crystal  symmetry  system  theory  result
1T-titanium(IV) sulfide  -  (0001)-plane biaxial strain: -1%  rev-vdW-DF2  energy relative to the unstrained structure 1.948 meV/atom; avg. in-plane stress (+ = tension) -1.580 GPa
B5N2P3  Imm2  +2% biaxial strain in the (010) plane  GFN1-xTB (tight binding)  energy relative to the unstrained structure 11.73 meV/atom; avg. in-plane stress (+ = tension) 9.677 GPa
ordered LiTa$_{0.5}$Nb$_{0.5}$O$_3$  R-3, No. 148  +3% strain applied along the [11-20] axis  PET-MAD-S 1.6 (machine-learned potential)  energy relative to the unstrained structure 6.219 meV/atom; stress along the uniaxial loading direction (positive for tension) 6.332 GPa
ordered Mg$_{0.25}$Zn$_{0.75}$O  I-42m, No. 121  (001)-plane biaxial strain: +2.4%  rigid-ion Morse (force field)  energy relative to the unstrained structure 2.634 meV/atom; avg. in-plane stress (+ = tension) 1.386 GPa
Fe$_3$Co$_4$  R-3m, No. 166  +0.8% strain applied along the [11-20] axis  MEAM (force field)  energy relative to the unstrained structure 0.533 meV/atom; stress along the uniaxial loading direction (positive for tension) 1.835 GPa
delta-titanium mononitride  -  uniaxial ε_[001] = +3%, ε$_⊥$ = 0  PET-OMat-S (machine-learned potential)  energy relative to the unstrained structure 12.61 meV/atom; stress along the uniaxial loading direction (positive for tension) 13.17 GPa
Hf$_2$Zr$_2$C$_3$N  R-3m, No. 166  (0001)-plane biaxial strain: -3.6%  SevenNet-l3i5 (machine-learned potential)  energy relative to the unstrained structure 51.39 meV/atom; avg. in-plane stress (+ = tension) -18.86 GPa
LN (LiNbO$_3$)  C2/m, No. 12  +1.6% strain applied along the [010] axis  PET-OMat-S (machine-learned potential)  energy relative to the unstrained structure 1.431 meV/atom; stress along the uniaxial loading direction (positive for tension) 2.257 GPa
ordered Sn$_{0.25}$Ge$_{0.625}$Si$_{0.125}$  I-42m, No. 121  +2% (001) biaxial strain, out-of-plane dimension fixed  DFT (LDA)  energy relative to the unstrained structure 8.809 meV/atom; avg. in-plane stress (+ = tension) 2.796 GPa
ordered AlAs$_{0.5}$Sb$_{0.5}$  R3m, No. 160  +1.5% (0001) biaxial strain, out-of-plane dimension fixed  DFT-PBE  energy relative to the unstrained structure 4.847 meV/atom; avg. in-plane stress (+ = tension) 1.917 GPa
ordered CdS$_{0.5}$Te$_{0.5}$  R3m, No. 160  +3% strain applied along the [1-100] axis  DFT-PBEsol  energy relative to the unstrained structure 3.301 meV/atom; stress along the uniaxial loading direction (positive for tension) 1.334 GPa
lanthanum indate (LaInO$_3$)  R-3c, No. 167  +2% strain applied along the [0001] axis  DFT-PBE  energy relative to the unstrained structure 2.578 meV/atom; stress along the uniaxial loading direction (positive for tension) 2.722 GPa
IGZO (InGaZnO$_4$)  R3m, No. 160  +0.5% strain applied along the [11-20] axis  DFT-PBE  energy relative to the unstrained structure 0.120 meV/atom; stress along the uniaxial loading direction (positive for tension) 0.738 GPa
ordered Ge$_{0.5}$Si$_{0.5}$O$_2$  Cmmm, No. 65  +2.4% (001) biaxial strain, out-of-plane dimension fixed  vdW-DF2  energy relative to the unstrained structure 11.55 meV/atom; avg. in-plane stress (+ = tension) 7.616 GPa
8H-silicon carbide  -  (0001)-plane biaxial strain: +1.6%  Tersoff (force field)  energy relative to the unstrained structure 9.003 meV/atom; avg. in-plane stress (+ = tension) 8.935 GPa
cobalt monoboride (CoB)  Pnma, No. 62  -1.2% strain applied along the [010] axis  DFT-PBE  energy relative to the unstrained structure 1.315 meV/atom; stress along the uniaxial loading direction (positive for tension) -4.014 GPa
GeSi2O6  C222  +0.5% uniaxial strain along [001]  DFT-PBE  energy relative to the unstrained structure 0.079 meV/atom; stress along the uniaxial loading direction (positive for tension) 0.383 GPa
Na$_2$BaNBr  P4/mmm, No. 123  (110)-plane biaxial strain: +1%  MACE-MPA-0 (machine-learned potential)  energy relative to the unstrained structure 1.061 meV/atom; avg. in-plane stress (+ = tension) 0.630 GPa
W$_3$Se$_5$S  -  2D sheet, +2% equibiaxial in-plane strain  DFT-PBE  energy relative to the unstrained structure 11.30 meV/atom; mean in-plane stress (σ$_{xx}$ + σ$_{yy}$)/2 (negative in compression) 2.760 N/m
ordered Hf$_{0.25}$Zr$_{0.75}$O$_2$  I-42m, No. 121  +2% strain applied along the [110] axis  DFT-PBEsol  energy relative to the unstrained structure 3.060 meV/atom; stress along the uniaxial loading direction (positive for tension) 4.519 GPa
ordered NiGe$_{0.25}$Si$_{0.75}$  R3, No. 146  (0001)-plane biaxial strain: -0.5%  MACE-MPA-0 (machine-learned potential)  energy relative to the unstrained structure 0.428 meV/atom; avg. in-plane stress (+ = tension) -1.187 GPa
RbLuSe$_2$  R-3m, No. 166  +1.5% strain applied along the [0001] axis  DFT-PBEsol  energy relative to the unstrained structure 1.303 meV/atom; stress along the uniaxial loading direction (positive for tension) 0.945 GPa
orthorhombic tridymite (silicon dioxide)  C222$_1$, No. 20  +0.75% strain applied along the [100] axis  PBE+D3(BJ)  energy relative to the unstrained structure -0.015 meV/atom; stress along the uniaxial loading direction (positive for tension) 0.435 GPa
ordered Si$_{0.5}$Ge$_{0.5}$  Cc, No. 9  (010)-plane biaxial strain: -1%  GFN1-xTB (tight binding)  energy relative to the unstrained structure 2.191 meV/atom; avg. in-plane stress (+ = tension) -1.525 GPa
SrBiO$_2$I  Cmcm, No. 63  (010)-plane biaxial strain: +1%  SevenNet-0 (machine-learned potential)  energy relative to the unstrained structure 1.425 meV/atom; avg. in-plane stress (+ = tension) 0.932 GPa
Na$_3$HF$_2$  C2/m, No. 12  -1.6% strain applied along the [100] axis  DFT-PBE  energy relative to the unstrained structure 0.877 meV/atom; stress along the uniaxial loading direction (positive for tension) -1.042 GPa
2H-WSSe  P63mc  +4.5% shear strain between [1-100] and [11-20]  PBE+D3(BJ)  energy relative to the unstrained structure 10.70 meV/atom; shear stress 4.091 GPa
SnSi$_5$  P2$_1$/m, No. 11  (001)-plane biaxial strain: -2%  PET-MAD-S 1.6 (machine-learned potential)  energy relative to the unstrained structure 9.244 meV/atom; avg. in-plane stress (+ = tension) -3.369 GPa
wurtzite copper iodide  -  +1.6% strain applied along the [0001] axis  MACE-MPA-0+D3(BJ) (machine-learned potential)  energy relative to the unstrained structure 1.127 meV/atom; stress along the uniaxial loading direction (positive for tension) 0.853 GPa
alpha-Bi2SeO5  Aem2  +0.5% uniaxial strain along [001]  SevenNet-l3i5+D3(BJ) (machine-learned potential)  energy relative to the unstrained structure 0.113 meV/atom; stress along the uniaxial loading direction (positive for tension) 0.450 GPa
AlTaO4  Pbcn  +1.6% biaxial strain in the (010) plane  MACE-MPA-0 (machine-learned potential)  energy relative to the unstrained structure 6.442 meV/atom; avg. in-plane stress (+ = tension) 6.142 GPa
ordered NbAs$_{0.5}$P$_{0.5}$  Imm2, No. 44  +3% strain applied along the [010] axis  PET-OMAD-S (machine-learned potential)  energy relative to the unstrained structure 7.548 meV/atom; stress along the uniaxial loading direction (positive for tension) 5.084 GPa